Computed values

RPBE gives ruthenium silicide (RuSi) (Pm-3m, cubic) (under a constant hydrostatic tension of 2 GPa, in tension along [111], other stresses relaxed, stress and strain counted from the hydrostatic state) (remark: past the first instability in r2SCAN) a Cauchy stress at 22.5% tensile strain of 17.2 GPa, a Cauchy stress at 25% tensile strain of 17.4 GPa, a Cauchy stress at 27.5% tensile strain of 17.5 GPa, a Cauchy stress at 30% tensile strain of 17.5 GPa, a Cauchy stress at 32.5% tensile strain of 17.5 GPa and a Cauchy stress at 35% tensile strain of 17.5 GPa.

RPBE predicts that gallium antimonide (GaSb) (F-43m, cubic) (under a constant hydrostatic pressure of 4 GPa, in tension along [111], other stresses relaxed, stress and strain counted from the hydrostatic state) has a Cauchy stress at 1% tensile strain of 0.95 GPa, a Cauchy stress at 2.5% tensile strain of 2.38 GPa, a Cauchy stress at 5% tensile strain of 4.62 GPa, a Cauchy stress at 7.5% tensile strain of 6.63 GPa, a Cauchy stress at 10% tensile strain of 8.37 GPa and a Cauchy stress at 12.5% tensile strain of 9.77 GPa.

RPBE predicts that yttrium oxide (Y2O3) (Ia-3, cubic) (bixbyite-type structure, in tension along [100], other stresses relaxed) has a Cauchy stress at 15% tensile strain of 25.1 GPa and a Cauchy stress at 17.5% tensile strain of 29.2 GPa.

RPBE predicts that molybdenum carbide (Mo2C) (Pbcn, orthorhombic) (ζ-Fe2N-type structure, axes a < c < b, in tension along [001], other stresses relaxed) has a Cauchy stress at 1% tensile strain of 3.61 GPa, a Cauchy stress at 2.5% tensile strain of 8.72 GPa, a Cauchy stress at 5% tensile strain of 16.3 GPa, a Cauchy stress at 7.5% tensile strain of 22.7 GPa, a Cauchy stress at 10% tensile strain of 27.6 GPa and a Cauchy stress at 12.5% tensile strain of 31.0 GPa.

PBEsol gives CoAl intermetallic (Pm-3m, cubic) (in tension along [110], other stresses relaxed) (remark: past the first instability in r2SCAN) a Cauchy stress at 12.5% tensile strain of 29.5 GPa, a Cauchy stress at 15% tensile strain of 32.6 GPa, a Cauchy stress at 17.5% tensile strain of 35.0 GPa, a Cauchy stress at 20% tensile strain of 36.6 GPa, a Cauchy stress at 22.5% tensile strain of 37.6 GPa and a Cauchy stress at 25% tensile strain of 38.0 GPa.

r²SCAN gives an ordered alloy with P on 1 of 16 Cu sites in Cu (Fm-3m) (neutral Cu15P cell of symmetry Im-3m, in tension along [110], other stresses relaxed) a Cauchy stress at 10% tensile strain of 4.00 GPa.

PBEsol predicts that PtAl2 intermetallic (Fm-3m, cubic) (fluorite-type structure, under a constant hydrostatic pressure of 8 GPa, in tension along [111], other stresses relaxed, stress and strain counted from the hydrostatic state) (remark: past the first instability in r2SCAN) has a Cauchy stress at 25% tensile strain of 20.0 GPa, a Cauchy stress at 27.5% tensile strain of 21.2 GPa, a Cauchy stress at 30% tensile strain of 22.1 GPa, a Cauchy stress at 32.5% tensile strain of 22.9 GPa, a Cauchy stress at 33.8% tensile strain of 22.7 GPa and a Cauchy stress at 35% tensile strain of 21.6 GPa.

RPBE gives CuZn (Pm-3m) (in tension along [111], other stresses relaxed) (remark: past the first instability in r2SCAN) a Cauchy stress at 20% tensile strain of 11.8 GPa.

PBEsol gives a periodically ordered alloy containing 1 Al_W per 16 W lattice sites in W (Im-3m, cubic) (neutral W15Al cell of symmetry Pm-3m, in tension along [100], other stresses relaxed) a Cauchy stress at 13.7% tensile strain of 25.7 GPa, a Cauchy stress at 15% tensile strain of 25.6 GPa and a Cauchy stress at 17.5% tensile strain of 23.8 GPa.

r²SCAN predicts that indium phosphide (InP) (P63mc, hexagonal) (wurtzite structure, in tension along [0001], other stresses relaxed) has a Cauchy stress at 1% tensile strain of 1.19 GPa, a Cauchy stress at 2.5% tensile strain of 2.93 GPa, a Cauchy stress at 5% tensile strain of 5.68 GPa, a Cauchy stress at 7.5% tensile strain of 8.16 GPa, a Cauchy stress at 10% tensile strain of 10.2 GPa and a Cauchy stress at 12.5% tensile strain of 11.7 GPa.

r²SCAN predicts that a periodically ordered alloy containing 1 Mg_Mo per 16 Mo lattice sites in Mo (Im-3m, cubic) (neutral Mo15Mg cell of symmetry Pm-3m, in tension along [100], other stresses relaxed) has a Cauchy stress at 1% tensile strain of 3.46 GPa, a Cauchy stress at 2.5% tensile strain of 8.26 GPa, a Cauchy stress at 5% tensile strain of 15.1 GPa, a Cauchy stress at 7.5% tensile strain of 20.5 GPa, a Cauchy stress at 10% tensile strain of 24.5 GPa and a Cauchy stress at 12.5% tensile strain of 26.6 GPa.

PBEsol gives titanium boride (TiB2) (P6/mmm, hexagonal) (AlB2-type structure, in tension along [0001], other stresses relaxed) a Cauchy stress at 15% tensile strain of 48.6 GPa, a Cauchy stress at 17.5% tensile strain of 53.2 GPa, a Cauchy stress at 20% tensile strain of 56.9 GPa, a Cauchy stress at 22.5% tensile strain of 59.9 GPa and a Cauchy stress at 25% tensile strain of 62.4 GPa.

optB88-vdW gives HfS2 (P-3m1) (1T polytype, in tension along [0001], other stresses relaxed) a Cauchy stress at 12.5% tensile strain of 1.66 GPa and a Cauchy stress at 15% tensile strain of 1.63 GPa.

PBEsol predicts that indium arsenide (InAs) (F-43m, cubic) (in uniaxial strain normal to (111), lateral lattice held) has a Cauchy stress at 1.2% tensile strain of 1.19 GPa, a Cauchy stress at 3% tensile strain of 2.93 GPa, a Cauchy stress at 6% tensile strain of 5.46 GPa, a Cauchy stress at 9% tensile strain of 7.53 GPa, a Cauchy stress at 12% tensile strain of 9.04 GPa and a Cauchy stress at 15% tensile strain of 9.84 GPa.

r²SCAN predicts that Pd2Si (P-62m) (Fe2P-type structure, in tension along [10-10], other stresses relaxed) has a Cauchy stress at 1% tensile strain of 1.05 GPa and a Cauchy stress at 2.5% tensile strain of 2.66 GPa.